Simulation summary

We ran DFT-r2SCAN on W<sub>2</sub>ZrTaC<sub>4</sub> (space group #10) and found that its θ<sub>D</sub> from the mean sound velocity is 605.3 K.
We ran DFT-r2SCAN on ytterbium(II) iodide (YbI<sub>2</sub>) (space group #62) and found that its θ<sub>D</sub> from the mean sound velocity is 126.6 K.
We ran DFT-r2SCAN on Sc<sub>5</sub>AsTe<sub>4</sub> (space group #71) and found that its θ<sub>D</sub> from the mean sound velocity is 289.4 K.
We ran DFT-r2SCAN on AlRuMo (space group #187) and found that its θ<sub>D</sub> from the mean sound velocity is 404.6 K.
We ran DFT-PBEsol on ZrTiPt2Si2 (space group P-4m2) and found that its θ<sub>D</sub> from the mean sound velocity is 354.9 K.
When KIn2GaI4 (space group P2/m) is calculated with DFT-r2SCAN, the θ<sub>D</sub> from the mean sound velocity is 117.8 K.
When In3AlNP3 (space group Amm2) is calculated with GFN1-xTB (tight binding), the θ<sub>D</sub> from the mean sound velocity is 263.9 K.
We ran DFT-r2SCAN on Al<sub>2</sub>Ge<sub>2</sub>O<sub>7</sub> (space group #12) (external pressure of 9 GPa) and found that its θ<sub>D</sub> from the mean sound velocity is 667.0 K.
When Ti<sub>2</sub>HfSi<sub>3</sub> (space group #2) is calculated with PET-OMat-S (machine-learned potential), the θ<sub>D</sub> from the mean sound velocity is 490.2 K.
When La<sub>4</sub>SiGe<sub>3</sub> (space group #8) is calculated with DFT-PBEsol, the θ<sub>D</sub> from the mean sound velocity is 277.8 K.
When CrVTi (space group #74) (in the TiTaCr lattice) is calculated with DFT-PBEsol, the θ<sub>D</sub> from the mean sound velocity is 366.2 K.
Experiment gives NbO2 (low-temperature phase (distorted rutile), I41/a) a Debye temperature of 596 K (from elastic constants). We ran MACE-MPA-0 (machine-learned potential) on niobium dioxide (NbO<sub>2</sub>) (space group #225) and found that its θ<sub>D</sub> from the mean sound velocity is 472.3 K.
When CaPtPd2 (space group P4/mmm) is calculated with DFT-r2SCAN, the θ<sub>D</sub> from the mean sound velocity is 266.8 K.
We ran DFT (LDA) on InCoS2 (space group R-3m) and found that its θ<sub>D</sub> from the mean sound velocity is 275.5 K.
We ran DFT-HSE06 on ZrIr2Co (space group P4/mmm) and found that its θ<sub>D</sub> from the mean sound velocity is 431.8 K.
We ran DFT-PBEsol on cubic Al<sub>3</sub>Pu (remark: not the ground state) and found that its θ<sub>D</sub> from the mean sound velocity is 367.0 K.
We ran DFT-HSE06 on Ni<sub>3</sub>Sc<sub>2</sub> (space group #64) and found that its θ<sub>D</sub> from the mean sound velocity is 319.6 K.
When Y<sub>2</sub>Mg (space group #139) (in the MgLa<sub>2</sub> lattice) is calculated with DFT-HSE06, the θ<sub>D</sub> from the mean sound velocity is 275.5 K.
When Ti2GaN (space group R-3m) is calculated with DFT-r2SCAN, the θ<sub>D</sub> from the mean sound velocity is 601.0 K.
When GaY<sub>2</sub>Sc<sub>2</sub>N<sub>5</sub> (space group #166) is calculated with DFT-r2SCAN, the θ<sub>D</sub> from the mean sound velocity is 603.4 K.
When In<sub>3</sub>Sc<sub>6</sub>Cd<sub>2</sub>Mg (space group #12) is calculated with DFT-r2SCAN, the θ<sub>D</sub> from the mean sound velocity is 299.6 K.
Experimentally, HgS (phase not stated) has a Debye temperature of 152 K (calorimetric, extrapolated to 0 K). We ran r2SCAN+D3(BJ) on wurtzite HgS (space group P63mc) and found that its θ<sub>D</sub> from the mean sound velocity is 155.2 K.
We ran DFT-r2SCAN on GaBSb<sub>2</sub> (space group #160) and found that its θ<sub>D</sub> from the mean sound velocity is 331.4 K.
We ran DFT-r2SCAN on ScTi<sub>2</sub>N (space group #166) and found that its θ<sub>D</sub> from the mean sound velocity is 509.1 K.